DFT results

r²SCAN shifted to the HSE06 gap run on BaCaGeO4 in P2_1/m finished: refractive index along the b axis at 589 nm = 1.76, n(589 nm) at 28° from the a axis = 1.79, refractive index at 589 nm at 10° to the c axis = 1.82
r2SCAN meta-GGA run on VPdPtAu in P4mm finished: 3d orbital population per V atom (occupied states) = 3.8, occupied V 3d band centre relative to EF = -1.97 eV, 4d orbital population per Pd atom (occupied states) = 9.3, occupied Pd 4d band centre relative to EF = -3.13 eV, 5d orbital population per Pt atom (occupied states) = 9.0, occupied Pt 5d band centre relative to EF = -3.64 eV